DFT results

Task: estimate the r²SCAN with spin–orbit coupling result for cubic WO3 (tungstia) in #204.
Answer: CB spin-splitting coefficient α 0.00 eV Å

Task: estimate the r²SCAN with spin–orbit coupling result for cubic Rb2NaScCl6 (rubidium sodium scandium chloride) in #225.
Answer: CB spin-splitting coefficient α 0.00 eV Å

Q: What does r²SCAN with spin–orbit coupling give for cubic CaTiF6 (calcium fluorotitanate) in #225?
A: The CB spin-splitting coefficient α is 0.00 eV Å.

Q: What does r²SCAN with spin–orbit coupling give for tausonite (strontium titanium trioxide)?
A: The CB spin-splitting coefficient α is 0.00 eV Å.

Task: estimate the r²SCAN with spin–orbit coupling result for cubic Sr2YNbO6 (strontium yttrium niobate) in #225.
Answer: CB spin-splitting coefficient α 0.00 eV Å